r2SCAN with a full core hole gives an O atom (neighbours Ga at 1.91 Å (which has 4 O), Zn at 2.00 Å (4 O), Zn at 2.11 Å (4 O), In at 2.17 Å (4 O)) in non-crystalline In–Ga–Zn oxide with [In]:[Ga]:[Zn] = 2:1:3 (defect-free, quenched sample 3, 1 eV broadening, energy scale calibrated to ZnO's measured peak) (remark: such values missed their lab check; a learned potential made the glass) a leading-edge position of the O K-edge XAS at σ_abs = 0.25 Mb of 532.13 eV, an E_centroid (O K-edge XAS, 528–548 eV) of 538.50 eV, a 1st peak energy in O K-XANES (of 4 peaks) of 535.0 eV, an O K-edge absorption peak energy (2nd of 4 peaks) of 537.2 eV, an energy of the 3rd of 4 peaks in the O K-edge XAS spectrum of 539.8 eV and an O K-edge XAS peak position (4th of 4 peaks) of 545.5 eV.
LAK with a full core hole on r2SCAN geometries gives the mean spectrum of 8 random O atoms in non-crystalline In–Ga–Zn oxide with [In]:[Ga]:[Zn] = 1:2:1 (defect-free, quenched sample 7, 1 eV broadening, energy scale calibrated to ZnO's measured peak) (remark: such values missed their lab check; a learned potential made the glass) a leading-edge position of the O K-edge XAS at σ_abs = 0.25 Mb of 532.28 eV, an E_centroid (O K-edge XAS, 528–548 eV) of 538.62 eV, a 1st peak energy in O K-XANES (of 2 peaks) of 534.3 eV and an O K-edge absorption peak energy (2nd of 2 peaks) of 537.6 eV.
r2SCAN with a full core hole predicts that an O atom (neighbours Zn at 1.86 Å (which has 3 O), Ga at 1.93 Å (4 O), Ga at 1.98 Å (5 O); 3.73 Å from the defect) at an O vacancy (charge +2; the missing O was bonded to 2 In and 1 Zn; nearest metals In at 2.5 Å, Zn at 2.6 Å, In at 2.7 Å, Ga at 3.3 Å and Ga at 3.6 Å) in low-density amorphous InGaZnO₄ (4.75 g/cm³) (1 eV broadening, energy scale calibrated to ZnO's measured peak) (remark: such values missed their lab check; a learned potential made the glass; the structure isn't a minimum in HSE06; includes a lasting rearrangement of the glass) has a leading-edge position of the O K-edge XAS at σ_abs = 0.25 Mb of 531.80 eV, an E_centroid (O K-edge XAS, 528–548 eV) of 538.57 eV, a 1st peak energy in O K-XANES (of 3 peaks) of 534.5 eV, an O K-edge absorption peak energy (2nd of 3 peaks) of 541.1 eV and an energy of the 3rd of 3 peaks in the O K-edge XAS spectrum of 543.3 eV.
r2SCAN with a full core hole gives the O atom (of those within 4 Å) whose 1s level changes most at an O vacancy (charge 0) in indium zinc oxide (amorphous, 1 In per 1 Zn) (remark: such values missed their lab check; a learned potential made the glass; some sites may ionize in a larger cell; some sites aren't minima in HSE06; some sites include a lasting rearrangement of the glass) a ⟨E_onset⟩ of the O K edge (mean of 25 sites, σ_abs = 0.25 Mb, broadening 1 eV, aligned to exp. ZnO peak) of 531.47 eV, a 25-site minimum of the O K-shell photoabsorption threshold Eth (0.25 Mb crossing, 1 eV smearing, calibrated to the experimental ZnO peak position) of 530.77 eV, a 25-site maximum of the O K-shell photoabsorption threshold Eth (0.25 Mb crossing, 1 eV smearing, calibrated to the experimental ZnO peak position) of 532.33 eV, a standard deviation (1σ) of the O K-edge absorption onset over 25 sites of 0.38 eV, an O K-edge XANES onset at 0.25 Mb (mean of the 10 sites with 2 In and 2 Zn nearest neighbours, broadened by 1 eV, energy scale aligned to the measured ZnO peak) of 531.38 eV and an O K-edge XANES onset at 0.25 Mb (mean of the 3 sites with 3 In and 1 Zn nearest neighbours, broadened by 1 eV, energy scale aligned to the measured ZnO peak) of 531.67 eV.
r2SCAN with half a core hole gives an O atom (neighbours Zn at 1.94 Å (which has 4 O), Zn at 1.97 Å (4 O), Zn at 2.03 Å (4 O), Zn at 2.07 Å (5 O)) in gallium zinc oxide (amorphous, 1 Ga per 5 Zn) (defect-free, quenched sample 4, 1 eV broadening, energy scale calibrated to ZnO's measured peak) (remark: such values missed their lab check; a learned potential made the glass) a leading-edge position of the O K-edge XAS at σ_abs = 0.25 Mb of 531.87 eV, an E_centroid (O K-edge XAS, 528–548 eV) of 538.74 eV, a 1st peak energy in O K-XANES (of 3 peaks) of 535.2 eV, an O K-edge absorption peak energy (2nd of 3 peaks) of 537.7 eV and an energy of the 3rd of 3 peaks in the O K-edge XAS spectrum of 541.9 eV.
r2SCAN with a full core hole gives an O atom (neighbours Ga at 1.93 Å (which has 5 O), Ga at 2.04 Å (5 O), In at 2.28 Å (6 O), In at 2.32 Å (6 O)) in indium gallium oxide (amorphous, 1 In per 2 Ga) (defect-free, quenched sample 4, 1 eV broadening, energy scale calibrated to ZnO's measured peak) (remark: such values missed their lab check; a learned potential made the glass) a leading-edge position of the O K-edge XAS at σ_abs = 0.25 Mb of 532.34 eV, an E_centroid (O K-edge XAS, 528–548 eV) of 538.32 eV, a 1st peak energy in O K-XANES (of 3 peaks) of 534.0 eV, an O K-edge absorption peak energy (2nd of 3 peaks) of 538.1 eV and an energy of the 3rd of 3 peaks in the O K-edge XAS spectrum of 545.9 eV.
r2SCAN with half a core hole gives an O atom (neighbours Zn at 1.93 Å (which has 4 O), In at 2.11 Å (6 O), In at 2.15 Å (5 O), In at 2.53 Å (4 O); 3.1 Å from the defect) at an O vacancy (charge 0; the missing O was bonded to 4 In; nearest metals In at 1.8 Å, In at 2.1 Å, In at 2.2 Å, In at 2.8 Å and In at 3.5 Å) in non-crystalline In–Ga–Zn oxide with [In]:[Ga]:[Zn] = 4:1:1 (1 eV broadening, energy scale calibrated to ZnO's measured peak) (remark: such values missed their lab check; a learned potential made the glass; includes a lasting rearrangement of the glass) a leading-edge position of the O K-edge XAS at σ_abs = 0.25 Mb of 530.86 eV, an E_centroid (O K-edge XAS, 528–548 eV) of 538.07 eV, a 1st peak energy in O K-XANES (of 4 peaks) of 533.3 eV, an O K-edge absorption peak energy (2nd of 4 peaks) of 535.4 eV, an energy of the 3rd of 4 peaks in the O K-edge XAS spectrum of 538.5 eV and an O K-edge XAS peak position (4th of 4 peaks) of 544.5 eV.
r2SCAN with a full core hole predicts that an O atom (neighbours Ga at 1.83 Å (which has 4 O), Ga at 1.95 Å (5 O), In at 2.07 Å (4 O); 2.74 Å from the defect) at an O vacancy (charge +2; the missing O was bonded to 1 In and 2 Ga; nearest metals Ga at 2.2 Å, Ga at 2.4 Å, Ga at 2.8 Å, Ga at 2.8 Å and In at 2.9 Å) in amorphous In-Ga oxide (In:Ga = 1:5) (1 eV broadening, energy scale calibrated to ZnO's measured peak) (remark: such values missed their lab check; a learned potential made the glass) has a leading-edge position of the O K-edge XAS at σ_abs = 0.25 Mb of 532.45 eV, an E_centroid (O K-edge XAS, 528–548 eV) of 538.69 eV, a 1st peak energy in O K-XANES (of 5 peaks) of 533.9 eV, an O K-edge absorption peak energy (2nd of 5 peaks) of 536.0 eV, an energy of the 3rd of 5 peaks in the O K-edge XAS spectrum of 538.8 eV and an O K-edge XAS peak position (4th of 5 peaks) of 542.2 eV.